rigid-ion Morse (force field) predicts that ScAl3O6 in P-3m1, No. 164 (-2% biaxial strain parallel to (0001)) has an atomic volume of 9.3 Å3/atom.
r2SCAN+D3(BJ) predicts that ordered PtSe1.75Te0.25 in Cm, No. 8 (-2.4% biaxial strain parallel to (001)) has an atomic volume of 20.6 Å3/atom.
r2SCAN gives MgCdZn2Si2O8 in C2 (-1.5% biaxial strain in the (010) plane) an atomic volume of 11.9 Å3/atom.
PBE gives ordered InP0.5As0.5 in R3m, No. 160 an atomic volume of 28.0 Å3/atom.